Computed values

| Compound | Symmetry | System | Theory | Remark | Result |
|---|---|---|---|---|---|
| tetragonal Rb$_{2}$VF$_{4}$ | #139 | up-up-down magnetic order | DFT-PBEsol | - | mean distance to the nearest neighbour 2.274 Å |
| Ge2SSeTe2 | P2 | on the lattice of Sn2SSeTe2 | DFT-PBEsol | - | mean distance to the nearest neighbour 2.480 Å; mean distance from the Ge site to its first shell of neighbours 2.487 Å |
| monoclinic K$_{2}$AuCuSe$_{2}$ | #12 | biaxially strained by +1.5% in the (010) plane, cell otherwise fixed | DFT-HSE06 | - | mean distance to the nearest neighbour 2.692 Å; shortest distance from K to its first shell of neighbours 3.406 Å; longest distance from K to its first shell of neighbours 3.684 Å |
| InAl7N2P6 | Pmm2 | +2.4% uniaxial strain along [010], other dimensions held | DFT-r2SCAN | - | mean distance to the nearest neighbour 2.191 Å; shortest distance from Al to its first shell of neighbours 2.009 Å; longest distance from Al to its first shell of neighbours 2.426 Å |
| tetragonal CrNbCN | #123 | biaxially strained by +2.4% in the (001) plane, cell otherwise fixed | DFT-PBEsol | - | mean distance to the nearest neighbour 2.095 Å; shortest distance from C to its first shell of neighbours 2.095 Å; longest distance from C to its first shell of neighbours 2.227 Å |
| orthorhombic CuGeO3 | Pmma | +1.5% shear strain between [001] and [100] | r2SCAN+D3(BJ) | - | mean distance to the nearest neighbour 1.792 Å; shortest distance from Cu to its first shell of neighbours 1.935 Å; longest distance from Cu to its first shell of neighbours 1.938 Å |
| rock-salt TbTe | - | biaxially strained by +2% in the (110) plane, cell otherwise fixed | DFT-PBEsol | - | mean distance to the nearest neighbour 3.105 Å; shortest distance from Te to its first shell of neighbours 3.105 Å; longest distance from Te to its first shell of neighbours 3.135 Å |
| monoclinic CrV$_{3}$P$_{4}$ | #6 | constrained to the CrMn$_{3}$P$_{4}$ lattice | DFT-PBEsol | - | mean distance to the nearest neighbour 2.260 Å; mean distance from the V site to its 6 nearest neighbours 2.330 Å |
| Pt4Cu3 | R3 | -1.5% uniaxial strain along [1-100], other dimensions held | DFT-r2SCAN | - | mean distance to the nearest neighbour 2.640 Å; shortest distance from Cu to its first shell of neighbours 2.617 Å; longest distance from Cu to its first shell of neighbours 2.720 Å |
| Ta2Mn3Al | Cmmm | +2.4% biaxial strain in the (001) plane, other dimensions held | DFT-PBEsol | - | mean distance to the nearest neighbour 2.606 Å; shortest distance from Al to its first shell of neighbours 2.627 Å; longest distance from Al to its first shell of neighbours 3.031 Å |
| ZrAgF6 | Fm-3m | - | DFT-r2SCAN | doubtful | mean distance to the nearest neighbour 2.035 Å; lattice constant a 8.417 Å; mean distance from the Zr site to its 6 nearest neighbours 2.012 Å |
| orthorhombic CoNiFeCu | #25 | biaxially strained by +3% in the (001) plane, cell otherwise fixed | DFT-PBEsol | - | mean distance to the nearest neighbour 2.509 Å; shortest distance from Cu to its first shell of neighbours 2.505 Å; longest distance from Cu to its first shell of neighbours 2.549 Å |